Computed values

Q: What does PBEsol0 give for monoclinic ordered ScTa0.5Nb0.5O4 in P2 (remark: doubtful: it includes the strain energy of another functional's geometry)?
A: The mixing energy relative to ScTaO4 and ScNbO4 in the P2/c structure is 0.028 meV/atom.